Computed values

DFT (r2SCAN) run on Cd2MgSe2Te [P3m1, trigonal] finished: E_form = -0.9 eV per atom